Simulation summary

PbSnSeTe (P21/m, No. 11) was studied in HSE06, where its average volume per atom equals 30.8 Å³ per atom.
Cu3In2 (C2/m, No. 12) was studied in HSE06 (remark: doubtful: it includes the strain energy of another functional's geometry), where its formation energy from the elements equals 0.04 eV per atom.
Within vdW-DF-cx, Ru2Ir (P63/mmc, No. 194) is found to have a calculated energy band gap of 0.00 eV.
NbTiSi4 (Amm2) was studied in TM, where its formation energy from the elements equals -0.66 eV per atom.